First-principles data

hydroxylated anatase TiO₂(001) slab with 4.7 terminally bound OH per nm² of surface, surface Ti atom (bonded to 6 O; 1.5 Å below the adsorbate-free surface's top heavy atom) beside intact adsorbed MoO2Cl2, adsorbate coverage of 0.78 per nm² by HSE06 ΔSCF on r²SCAN+rVV10 geometries (remark: its lab check passed, but had no case like this; the real surface's full reconstruction is left out; less sure for a transition metal in a compound) -> Ti 2p3/2 binding energy shift relative to the substrate peak -0.20 eV